Calculations on the second transition state in the aqueous cleavage of the Si-Si bond of SiH2F-SiH3 (a cluster model of silicon) by HF with H3O⁺ (3 further explicit waters, etchant at 1 mol/L, its parts already together, associative path; at this point: Si-Si breaks and H transfer) with B3LYP-D4/C-PCM yield an interatomic distance r(Si-Si) for the bond to the departing group of 2.856 Å and a magnitude of the unstable-mode frequency of 119 cm⁻¹. Calculations on the second intermediate in the aqueous cleavage of the Si-Si bond of Si(OH)3-SiH(SiH3)2 (a cluster model of silicon) by OH⁻ (3 further explicit waters, etchant at 1 mol/L, associative path; at this point: with the bond broken and a new group on the center) with B3LYP-D4/C-PCM yield an interatomic distance r(Si-Si) for the bond to the departing group of 4.062 Å.